Computed values

| crystal | space group | theory | bulk modulus [GPa] |
|---|---|---|---|
| tetragonal LaRu2SiAs | I4mm, tetragonal | PBEsol | 140 |
| trigonal scandium zirconium nitride (ScZrN) | P3m1, trigonal | PBEsol | 123 |
| RbCsAuBi | Ama2 | HSE06 | 13 |
| orthorhombic lutetium aluminum gallium nitride (LuAl2GaN4) | Pmm2, orthorhombic | PBEsol | 172 |
| K2Tl3InI6 | C2 | PBEsol | 16 |
| BePbPAs | I212121 | PBEsol | 65 |
| cubic lead tin sulfide (Pb7SnS8) | Fm-3m, cubic | PET-OMat-S (machine-learned potential) | 51 |
| tetragonal lanthanum ruthenium cobalt boride (LaRuCoB2) | I-4m2, tetragonal | PBEsol | 132 |
| Sc6Al2CO | Fm-3m | HSEsol | 113 |
| tetragonal strontium magnesium silver silicide (SrMgAgSi2) | I-4m2, tetragonal | PBEsol | 67 |
| tetragonal LaYAg2 intermetallic | P4/mmm, tetragonal | PBEsol | 66 |
| Nb5W | C2/m | PET-MAD-S 1.6 (machine-learned potential) | 121 |